Q: What does ωB97M-V/SMD//B3LYP-D4 give for Zr–O bond cleavage in Zr(OH)F2-OZr(OH)3 (a cluster model of ZrO2) by HF2⁻ in aqueous solution (3 additional explicit water molecules, 1 M etchant, pathway in which the metal first binds the incoming group) (remark: this method missed its lab check; includes the metal's uptake of water; the metal may hold too few waters; forms with a further bridge, which can be much lower, were left out)?
A: The electronic energy of the reactant complex relative to the separated reactants is -164.9 kJ/mol, the electronic energy of the first transition state relative to the separated reactants (Zr-F forms and H transfer) is -140.6 kJ/mol, the electronic energy of the first intermediate relative to the separated reactants (with the bond whole and a new group other than water on the metal) is -226.9 kJ/mol, the electronic energy of the second transition state relative to the separated reactants (Zr-F forms, Zr-O breaks and H transfer) is -180.0 kJ/mol, the electronic energy of the second intermediate relative to the separated reactants (with the bond whole and a new group other than water on the metal) is -250.7 kJ/mol and the electronic energy of the third transition state relative to the separated reactants (Zr-O breaks) is -202.3 kJ/mol.

Task: estimate the ωB97M-V/SMD//B3LYP-D4 result for Si-Br bond breaking on halogen-etched silicon with H2O as the attacking species (Si(SiH3)3-Br cluster, aq.) (in neat water with 2 additional explicit waters, associative route) (remark: this method missed its lab check).
Answer: electronic energy of the reactant complex relative to the separated reactants -28.5 kJ/mol, electronic energy of the intermediate relative to the separated reactants (adduct) -44.5 kJ/mol, electronic energy of the second transition state relative to the separated reactants (Si-Br breaks and H transfer) -35.9 kJ/mol and electronic energy of the product complex relative to the separated reactants -40.1 kJ/mol

Task: estimate the ωB97M-V/SMD//B3LYP-D4 result for the aqueous oxidation of the Si-H bond of Si(CH3)3-H (a cluster model of hydrogen-rich SiC or SiCO) by peracetic acid (3 additional explicit water molecules, 1 M etchant, single-step oxidation) (remark: this method missed its lab check).
Answer: electronic energy of the reactant complex relative to the separated reactants -27.1 kJ/mol and electronic energy of the product complex relative to the separated reactants -478.0 kJ/mol

Task: estimate the ωB97M-V/SMD//B3LYP-D4 result for the aqueous cleavage of the Ti-N bond of Ti(OOH)(OH)2-NHTi(OH)3 (a cluster model of titanium nitride in peroxide) by HO2⁻ (keeping its O-O bond) (3 additional explicit water molecules, 1 M etchant, pathway in which the metal first binds the incoming group) (remark: this method missed its lab check; includes the metal's uptake of water; the metal may hold too few waters; forms with a further bridge, which can be much lower, were left out).
Answer: electronic energy of the reactant complex relative to the separated reactants -132.1 kJ/mol, electronic energy of the second transition state relative to the separated reactants (H transfer) -111.1 kJ/mol, electronic energy of the second intermediate relative to the separated reactants (with the bond whole and a new group other than water on the metal) -161.8 kJ/mol and electronic energy of the third transition state relative to the separated reactants (H transfer) -141.9 kJ/mol

Task: estimate the ωB97M-V/SMD//B3LYP-D4 result for aqueous-phase Ta–O bond scission via O-attack of NH2OH on the Ta2O5 model cluster TaO(OH)2-OTaO(OH)2 (3 additional explicit water molecules, 1 M etchant, pathway in which the metal first binds the incoming group) (remark: this method missed its lab check; includes the metal's uptake of water; the metal may hold too few waters; forms with a further bridge, which can be much lower, were left out).
Answer: electronic energy of the reactant complex relative to the separated reactants -147.6 kJ/mol, electronic energy of the first transition state relative to the separated reactants (Ta-O forms and H transfer) -139.2 kJ/mol, electronic energy of the first intermediate relative to the separated reactants (with the bond whole and a new group other than water on the metal) -182.5 kJ/mol, electronic energy of the second transition state relative to the separated reactants (H transfer) -141.6 kJ/mol and electronic energy of the third transition state relative to the separated reactants (Ta-O breaks) -120.2 kJ/mol

Q: What does ωB97M-V/SMD//B3LYP-D4 give for the aqueous oxidation of the Si-Si bond of SiF3-SiH2CH3 (a cluster model of carbon-doped silicon) by HO2⁻ (3 further explicit waters, etchant at 1 mol/L, multistep oxidation) (remark: this method missed its lab check)?
A: The electronic energy of the reactant complex relative to the separated reactants is -30.8 kJ/mol, the electronic energy of the intermediate relative to the separated reactants (adduct) is -111.6 kJ/mol, the electronic energy of the second transition state relative to the separated reactants (Si-O forms, Si-Si breaks and O-O breaks) is -60.1 kJ/mol and the electronic energy of the product complex relative to the separated reactants is -685.5 kJ/mol.

Task: estimate the ωB97M-V/SMD//B3LYP-D4 result for the aqueous oxidation of the Ge-Si bond of GeH2F-SiH3 (a cluster model of SiGe) by H2O2 (3 further explicit waters, etchant at 1 mol/L, multistep oxidation) (remark: this method missed its lab check).
Answer: electronic energy of the reactant complex relative to the separated reactants -28.6 kJ/mol, electronic energy of the first transition state relative to the separated reactants (Si-O forms and H transfer) 26.8 kJ/mol, electronic energy of the intermediate relative to the separated reactants (with the bond whole) 27.7 kJ/mol, electronic energy of the second transition state relative to the separated reactants (Ge-O forms, Ge-Si breaks and O-O breaks) 65.1 kJ/mol and electronic energy of the product complex relative to the separated reactants -484.7 kJ/mol

Q: What does ωB97M-V/SMD//B3LYP-D4 give for the Si-Si bond of SiF2-Si on an edge of an H-terminated ten-atom silicon cluster (a (100) surface model), oxidized by H2O2 in the presence of HCl in water (microsolvated by 3 additional waters, 1 M etchant with its components preassociated, oxidation via a stepwise route) (remark: this method missed its lab check)?
A: The electronic energy of the reactant complex relative to the separated reactants is -20.7 kJ/mol, the electronic energy of the first transition state relative to the separated reactants (Si-O forms and H transfer) is -8.5 kJ/mol, the electronic energy of the intermediate relative to the separated reactants (adduct) is -10.8 kJ/mol, the electronic energy of the second transition state relative to the separated reactants (2 Si-O bonds form, Si-Si breaks, O-O breaks and H transfer) is 12.3 kJ/mol and the electronic energy of the product complex relative to the separated reactants is -557.6 kJ/mol.

Task: estimate the ωB97M-V/SMD//B3LYP-D4 result for Ga–N bond cleavage in Ga(OH)2(H2O)-NH2 (a cluster model of GaN) by H3PO4 in aqueous solution (3 additional explicit water molecules, 1 M etchant, pathway in which the metal first binds the incoming group) (remark: this method missed its lab check; includes the metal's uptake of water; the metal may hold too few waters).
Answer: electronic energy of the reactant complex relative to the separated reactants -84.9 kJ/mol and electronic energy of the first transition state relative to the separated reactants (Ga-O forms) -66.1 kJ/mol

Task: estimate the ωB97M-V/SMD//B3LYP-D4 result for the breaking of the Si-O bond by H2O attack on Si(CH3)(OH)2-OSiH3 (a molecular model of low-k organosilicate) in aqueous media (in neat water with 6 additional explicit waters, associative route) (remark: this method missed its lab check).
Answer: electronic energy of the reactant complex relative to the separated reactants -53.5 kJ/mol, electronic energy of the first transition state relative to the separated reactants (Si-O forms and 2 H transfers) 31.7 kJ/mol, electronic energy of the intermediate relative to the separated reactants (adduct) 24.3 kJ/mol, electronic energy of the second transition state relative to the separated reactants (Si-O breaks) 36.5 kJ/mol and electronic energy of the product complex relative to the separated reactants -32.4 kJ/mol

Task: estimate the ωB97M-V/SMD//B3LYP-D4 result for Sn–O bond cleavage in Sn(OH)2F-OSn(OH)3 (a cluster model of SnO2) by H3PO4 in aqueous solution (3 additional explicit water molecules, 1 M etchant, pathway in which the metal first binds the incoming group) (remark: this method missed its lab check; includes the metal's uptake of water; the metal may hold too few waters; forms with a further bridge, which can be much lower, were left out).
Answer: electronic energy of the reactant complex relative to the separated reactants -181.3 kJ/mol, electronic energy of the first transition state relative to the separated reactants (Sn-O forms and H transfer) -179.0 kJ/mol, electronic energy of the intermediate relative to the separated reactants (with the bond whole and a new group other than water on the metal) -236.8 kJ/mol and electronic energy of the product complex relative to the separated reactants -197.8 kJ/mol

Q: What does ωB97M-V/SMD//B3LYP-D4 give for the aqueous cleavage of the Si-O bond of Si(CF3)(OH)2-OSiH3 (a cluster model of a low-k film or a silane's monolayer) by HF2⁻ (3 further explicit waters, etchant at 1 mol/L, associative path) (remark: this method missed its lab check)?
A: The electronic energy of the reactant complex relative to the separated reactants is -61.7 kJ/mol, the electronic energy of the first transition state relative to the separated reactants (Si-F forms) is -61.1 kJ/mol, the electronic energy of the first intermediate relative to the separated reactants (adduct) is -92.1 kJ/mol, the electronic energy of the second intermediate relative to the separated reactants (adduct) is -68.6 kJ/mol, the electronic energy of the third transition state relative to the separated reactants (Si-O breaks) is -57.4 kJ/mol and the electronic energy of the product complex relative to the separated reactants is -108.4 kJ/mol.

Task: estimate the ωB97M-V/SMD//B3LYP-D4 result for Si–O bond cleavage in Si(OSiH3)F2-OSiH3 (a cluster model of SiO2) by HF2⁻ in aqueous solution (associative pathway, 4 additional explicit waters, etchant concentration 1 mol/L) (remark: this method missed its lab check).
Answer: electronic energy of the reactant complex relative to the separated reactants -41.0 kJ/mol, electronic energy of the first transition state relative to the separated reactants (Si-F forms) -44.5 kJ/mol, electronic energy of the first intermediate relative to the separated reactants (adduct) -72.0 kJ/mol, electronic energy of the second transition state relative to the separated reactants (Si-F forms and H transfer) -47.4 kJ/mol, electronic energy of the second intermediate relative to the separated reactants (adduct) -86.6 kJ/mol and electronic energy of the third transition state relative to the separated reactants (H transfer) -86.1 kJ/mol